Calculated properties

According to PET-OMat-S (machine-learned potential), NbMo2Pt2Ge6 (Cm) has a formation energy per atom of -0.11 eV atom⁻¹.
At the GGA-PBEsol level, Ba2Al3InO8 (P3) shows a formation energy per atom of -2.74 eV atom⁻¹.